| crystal | system | theory | remark | result |
|---|---|---|---|---|
| Cd0.75Mg0.25Se0.6875Te0.3125/GaSb on GaSb(110) | - | HSE06 + SOC | - | valence band offset of Cd0.75Mg0.25Se0.6875Te0.3125 with respect to GaSb -1.231 eV; computed energy gap of Cd0.75Mg0.25Se0.6875Te0.3125 1.529 eV; computed energy gap of GaSb 0.593 eV |
| C substituting for Si at the ZrSi2(010)/Si(001) interface | incorporated dose: 0.42x10^14 at/cm2 | r²SCAN | another sort of site lies lower; the contact is strongly strained; an idealized interface; this method failed its lab check | dopant segregation energy (interface minus Si bulk) -0.25 eV; interface segregation energy with respect to a bulk-like site in ZrSi2 -1.19 eV |
| A15 Nb3Te(100) on a tetragonal YSi2(001) substrate | - | r²SCAN+rVV10 | - | ideal work of separation 3.16 J/m^2; shortest interfacial contact distance 2.46 Å; contact potential difference -0.72 eV |
| CoSi2 on Si(100), with Li segregation | - | r²SCAN with HSE06 band edges | this method failed its lab check | electron barrier height 0.44 eV; hole barrier height 0.68 eV |
| Ta3B4 on Si(110) | - | r²SCAN | - | interfacial energy per unit area (γ_int) 1.43 J/m^2 |
| ScNi5 on SiGe(110) | - | r²SCAN with HSE06 band edges | this method failed its lab check | electron barrier height 0.62 eV; hole barrier height 0.42 eV |
| ZrNi2Ga on Ga2AsP(110) | - | r²SCAN | - | interfacial energy per unit area (γ_int) 0.62 J/m^2 |
| cubic RuS2(100) contacted by rhombohedral Sb(01-15) | - | r²SCAN+rVV10 with HSE06 band edges | this method failed a lab check: a barrier's change between two metals on one substrate | electron barrier height 0.40 eV; hole barrier height 1.34 eV |
| LaIr5 on InGaP2(001) | - | r²SCAN | - | interfacial energy per unit area (γ_int) -0.83 J/m^2 |
| Mo substituting for Ni at the NiSi0.5Ge0.5(010)/Si0.5Ge0.5(001) interface | incorporated dose: 1.62x10^14 at/cm2 | HSE | an idealized interface; the same calculation in r2SCAN failed its lab check | energy for Ni-site substitution in the second NiSi0.5Ge0.5 atomic layer with respect to the main interfacial site 0.00 eV; E(Ni site, bulk NiSi0.5Ge0.5) − E(main interface site) 0.30 eV |
| orthorhombic LaYO3(100) on a cubic ZnSe(100) substrate | - | r²SCAN+rVV10 | - | ideal work of separation 0.92 J/m^2; shortest interfacial contact distance 1.93 Å; interfacial dipole shift -1.37 eV |
| MgY on 4H-SiC(0001) | - | r²SCAN with HSE06 band edges | this method failed its lab check | electron barrier height 1.08 eV; hole barrier height 2.06 eV |
| cubic ThO2(110) on a hexagonal MoS2(0001) substrate | - | r²SCAN+rVV10 | - | ideal work of separation 0.48 J/m^2; shortest interfacial contact distance 3.15 Å; interfacial dipole shift -0.41 eV |
| Ge0.9Ta0.1O2.05/GaN insulator-semiconductor interface | - | r²SCAN with hybrid band edges | a learned potential made the glass; this method failed a lab check: barrier for electrons | conduction-edge offset (barrier for electrons) 1.161 eV |
| tetragonal Ta2Si(211) on a cubic InSb(110) substrate | - | r²SCAN+rVV10 | - | shortest interfacial contact distance 2.70 Å; interfacial dipole shift 0.26 eV |
| rhombohedral LaAlO3(0001) on a hexagonal BaNiO3(10-10) substrate | - | r²SCAN+rVV10 | - | ideal work of separation 1.06 J/m^2; shortest interfacial contact distance 2.59 Å; interfacial dipole shift 1.66 eV |
| Pnma NiGe(011) on Pmn21 Cu2MgSiSe4(110) | - | r²SCAN+rVV10 | - | shortest interfacial contact distance 2.35 Å; interfacial dipole shift 0.17 eV |
| tetragonal TeO2(101) contacted by cubic FeNi3(111) | - | r²SCAN+rVV10 with HSE06 band edges | this method failed a lab check: a barrier's change between two metals on one substrate | electron barrier height 2.20 eV; hole barrier height 1.93 eV |
| Ni2Si on AlSb(001) | - | r²SCAN | - | interfacial energy per unit area (γ_int) 0.99 J/m^2 |
| P4/mmm FePt(100) on P63/mmc Sr(0001) | - | r²SCAN+rVV10 | - | ideal work of separation 3.33 J/m^2; shortest interfacial contact distance 2.94 Å; contact potential difference 1.75 eV |
| orthorhombic Ba3P4(110) on a cubic ZnS(100) substrate | - | r²SCAN+rVV10 | - | ideal work of separation 0.86 J/m^2; shortest interfacial contact distance 2.25 Å; interfacial dipole shift -1.65 eV |
| orthorhombic Sc2S3(001) on an orthorhombic CuSbS2(001) substrate | - | r²SCAN+rVV10 | - | ideal work of separation 0.57 J/m^2; shortest interfacial contact distance 2.65 Å; interfacial dipole shift 0.28 eV |
| I4/m Zr5Te4(100) on P2/c InTaO4(110) | - | r²SCAN+rVV10 | - | shortest interfacial contact distance 2.11 Å; interfacial dipole shift -0.63 eV |
| tetragonal InGaAs2(112) [zincblende (110)] contacted by body-centered cubic Nb(110) | - | r²SCAN+rVV10 with HSE06 band edges | this method failed a lab check: a barrier's change between two metals on one substrate | electron barrier height -0.14 eV; hole barrier height 0.70 eV |